DFT results

Zr2NiPt (#26) by r2SCAN → elastic Debye temperature 260.5 K
silicon monoarsenide, neutral antisite arsenic on the silicon sublattice (As_Si) (site 2 of 3) in a sheet, supercell size: 36 atoms, chemical potential limit: As-rich by LDA (remark: doubtful: it includes the strain energy of another functional's geometry) → defect formation energy 1.2 eV
UPtSn(10-10) slab (#189), 12.6 Å thick film by PBEsol → work function 3.4 eV
ruthenium diboride, (110)-oriented film, about 7 Å thick, with carbon in place of the outermost boron by PBEsol → work function 5.5 eV
In5S7 (#12) by MS1 → density of states within about 0.4 eV of the Fermi level 0.142 states/eV per atom
Co2AgCu (I4/mmm), (100) surface, 5.3 Å film by HSE06 (remark: doubtful) → work function 4.1 eV
WMoS3Se (#12), 2D sheet, 1L nanosheet by rVV10 → mean electron mass 0.45 electron masses
InGa2N3 (#31) by PBEsol → volume 13 Å³ per atom
WMo9(110) slab (#123), 4.4 Å thick film by r2SCAN → mean distance to the nearest neighbour 2.559 Å, distance between the film's outermost nuclei 2.072 Å, shortest distance between two atoms 2.553 Å
Cs2K2CdP2 (R-3m), (11-20) surface, 8.6 Å film by PBEsol → electron affinity 2.2 eV
Mn2Fe5Al (I4/mmm), (100) surface, 3.9 Å film by HISS (remark: doubtful) → work function 4.4 eV
Rh5Pt2 (#139) by r2SCAN → lattice constant a 2.710 Å, lattice constant c 27.02 Å
La2Pd5Zn2 (#123), neutral zinc vacancy defect (Vac_Zn), 36-atom host supercell, chemical potentials taken from the elemental phases by SOGGA (remark: doubtful: it includes the strain energy of another functional's geometry) → defect formation energy 1.5 eV
LaCoBC (#129), neutral carbon interstitial (C_i), 32-atom host supercell by PBEsol → density of states within about 0.4 eV of the Fermi level 0.786 states/eV per atom, net spin moment of the cell 0.000 μB, largest spin moment on one atom 0.000 μB
SrAuSi (#164), barium replacing strontium (Ba_Sr), 1 out of 18 by PBEsol → substitution energy 0.2 eV
Ag6AsPO8 (R3) by mBJ → hole mass (harmonic mean over directions) 2.529 m_e
Cd2Zn4S5Se (Cm), neutral Zn vacancy (site 4 of 4), 36-atom cell, from the pure elements by MACE-MPA-0 (machine-learned potential) → defect formation energy 3.2 eV
Ga2Se2Te (#109), aluminum replacing gallium (Al_Ga), 1 out of 12 by r2SCAN → lattice constant a 7.336 Å, lattice constant c 10.81 Å, mean distance from the doped site to its 4 nearest neighbours 2.468 Å, change in volume per atom -0.166 %
Sc2PdZn6 (#12) by r2SCAN → shortest distance between two atoms 2.466 Å
YScAl4 (#216) by HISS → density of states within about 0.4 eV of the Fermi level 0.415 states/eV per atom
Sc4AsSe4 (I4/m) by PBEsol → energy of formation -1.6 eV per atom
Hf2PdNi3Al2(11-20) slab (#156), 10.2 Å thick film by r2SCAN → surface energy 2.2 J/m²
Ni3AuBi8(0001) slab (#148), 7.5 Å thick film by PBEsol (remark: doubtful: the cells may differ in a second way, such as a distortion that only some of them made, so their differences needn't come from the stated change) → density of states within about 0.2 eV of the Fermi level 0.571 states/eV per atom
Mg8LaZn4 (C2/m), Al substituting for Mg (12-fold site), 1 in 16 by PET-OMat-S (machine-learned potential) → substitution energy -0.2 eV
Tl2Pb2Se3 (#2), cadmium replacing thallium (Cd_Tl), 1 out of 8 by r2SCAN → lattice constant a 4.357 Å, lattice constant b 6.913 Å, lattice constant c 7.555 Å, mean distance from the doped site to its 7 nearest neighbours 3.278 Å, change in volume per atom -2.405 %
NbPtCu(11-20) slab (#187), 4.3 Å thick film by MACE-MPA-0 (machine-learned potential) → surface energy 1.7 J/m²
MgAl2Se4 (#166) by r2SCAN+D4 → hole mass (harmonic mean over directions) 0.803 m_e
BaZnCl4 (#60), neutral chlorine interstitial (Cl_i), 24-atom host supercell, chemical potentials taken from the elemental phases by PET-OMat-S (machine-learned potential) → defect formation energy 0.6 eV
La2Au2Ga (#127), yttrium replacing lanthanum (Y_La), 1 out of 12 by r2SCAN → lattice constant a 8.016 Å, lattice constant c 3.977 Å, mean distance from the doped site to its 10 nearest neighbours 3.202 Å, change in volume per atom -1.066 %
CuTiGe (I4/mmm) by SevenNet-0 (machine-learned potential) → shear modulus (Hill average) 28.62 GPa, Young's modulus (Hill average) 78.90 GPa, elastic constant C11 146.3 GPa, elastic constant C12 110.4 GPa, elastic constant C13 75.55 GPa, elastic constant C33 161.0 GPa
BaCuSn (C2/m), (010) surface, 8.7 Å film by r2SCAN+SOC → density of states within about 0.2 eV of the Fermi level 0.414 states/eV per atom
Ta5CdSe12 (#143), small pair separation by rVV10 → density of states within about 0.4 eV of the Fermi level 0.645 states/eV per atom